Simulation summary

Q: What does rev-vdW-DF2 give for one K atom on a free-standing trigonal-prismatic (1H) NbS2 monolayer lacking one S atom in the upper face and the S atom directly beneath it (where it lands)?
A: The net atomic charge of K from Bader analysis is 0.87 e, the local magnetic moment on the K atom from Hirshfeld partitioning is 0.00 μ_B, the net magnetic moment (spin) is 0 μ_B and the r_min(K–Nb) is 3.76 Å.

Task: estimate the r2SCAN+rVV10 result for one K atom on free-standing monolayer h-BN with a 21.8° tilt boundary of pentagons and heptagons, with B-B bonds (where it lands from above).
Answer: net atomic charge of K from Bader analysis 0.66 e, local magnetic moment on the K atom from Hirshfeld partitioning 0.31 μ_B, net magnetic moment (spin) 1 μ_B, r_min(K–N) 2.93 Å and r_min(K–B) 3.11 Å